Simulation summary

| crystal | system | functional | remark | energy cost of removal at the easiest site found, with any ligands abstracted from the surface [eV] |
|---|---|---|---|---|
| initially bare Si(100), with buckled dimers (p(2×2)), after adsorbing 5.1 HBr per nm² | removal of one surface atom as SiHBr(g), 1.18 nm² cell | RPBE//r2SCAN+rVV10 | not checked against measurements; a rebuilt layer, which a real surface needn't reach; an upper bound | 2.78 |
| Br-covered Cu(110) at a coverage of 1.4 Br atoms/nm², starting from the clean surface | removal of one surface atom as Cu(g), surface unit cell of 0.72 nm² | rev-vdW-DF2//r2SCAN+rVV10 | not checked against measurements; an upper bound | 3.85 |
| bare AlN(10-10) following chlorine adsorption, 8.6 × 10¹⁴ cm⁻² Cl added | removal of one surface atom as AlCl3(g), surface unit cell of 0.93 nm² | r2SCAN+rVV10 | not checked against measurements; a rebuilt layer, which a real surface needn't reach; an upper bound | 1.37 |
| initially bare Al(100), after adsorbing 12.6 F per nm² | removal of one surface atom as AlF(g), 1.27 nm² cell | RPBE//r2SCAN+rVV10 | not checked against measurements; a rebuilt layer, which a real surface needn't reach; an upper bound | 2.00 |
| Si0.5Ge0.5(100)-(2×1) with one Cl per dimer atom, after F substitution of 4.9 Cl per nm² | removal of one surface atom as SiF3(g), surface unit cell of 1.23 nm² | r2SCAN+rVV10 | not checked against measurements; a rebuilt layer, which a real surface needn't reach; an upper bound; one random arrangement of the alloy | 2.66 |
| amorphous InGaZnO4 with 0.9 oxygen atoms per nm² of its clean surface exchanged for bromine at 2 Br per O | removal of one surface atom as ZnBr2(g), surface unit cell of 1.16 nm² | r2SCAN+rVV10 | not checked against measurements; an upper bound; one patch of a glass that a learned potential made | 4.48 |
| amorphous HfO2 surface with an initial OH density of 6.7 nm⁻², after uptake of 3.3 HF nm⁻² | removal of one surface atom as HfF4(g), surface unit cell of 1.20 nm² | RPBE//r2SCAN+rVV10 | not checked against measurements; a rebuilt layer, which a real surface needn't reach; an upper bound; one patch of a glass that a learned potential made | 2.54 |
| rearranged form of amorphous SiO2 with OH, after adsorbing 4.1 HF per nm² | removal of one surface atom as H2O(g), 1.45 nm² cell | HSE06//r2SCAN+rVV10 | not checked against measurements; a rebuilt layer, which a real surface needn't reach; an upper bound; one patch of a glass that a learned potential made | 0.61 |
| rearranged form of bare β-Ga2O3(010), after adsorbing 2.9 HCl per nm² | removal of one surface atom as H2O(g), 1.37 nm² cell | rev-vdW-DF2//r2SCAN+rVV10 | not checked against measurements; an upper bound | 1.86 |
| initially bare MgO(100), after adsorbing 8.5 HF per nm² | removal of one surface atom as H2O(g), 1.41 nm² cell | rev-vdW-DF2//r2SCAN+rVV10 | not checked against measurements; a rebuilt layer, which a real surface needn't reach; an upper bound | 0.88 |
| rearranged form of amorphous Si3N4 with NH2 and NH, after adsorbing 0.9 HCl per nm² | removal of one surface atom as NH3(g), 1.16 nm² cell | r2SCAN+rVV10 | not checked against measurements; a rebuilt layer, which a real surface needn't reach; an upper bound; one patch of a glass that a learned potential made | 3.15 |
| Cl adsorbed on clean Ge(100)-p(2×2) with tilted dimers, 6.3 atoms/nm² | removal of one surface atom as GeCl4(g), surface unit cell of 1.28 nm² | r2SCAN+rVV10 | not checked against measurements; an upper bound | 4.59 |
| bare NiAl(110) following oxygen adsorption, 1.1 × 10¹⁴ cm⁻² O added | removal of one surface atom as NiO(g), surface unit cell of 0.92 nm² | r2SCAN+rVV10 | not checked against measurements; an upper bound | 7.57 |
| N-covered Mo(110) at a coverage of 14.3 N atoms/nm², starting from the clean surface | removal of one surface atom as Mo(g), surface unit cell of 0.84 nm² | RPBE//r2SCAN+rVV10 | not checked against measurements; a rebuilt layer, which a real surface needn't reach; an upper bound | 5.84 |
| (-111) surface of monoclinic ZrO2, bare at first, then loaded with 5.3 HCl per nm² | removal of one surface atom as ZrCl4(g), surface unit cell of 1.33 nm² | HSE06//r2SCAN+rVV10 | not checked against measurements; a rebuilt layer, which a real surface needn't reach; an upper bound | 4.74 |
| hydroxylated wurtzite ZnO(0001) (5.6 bridging OH/nm²) with 5.5 OH/nm² exchanged for Cl | removal of one surface atom as ZnCl2(g), surface unit cell of 1.08 nm² | r2SCAN+rVV10 | not checked against measurements; an upper bound; the polar slab has an unscreened field | 3.86 |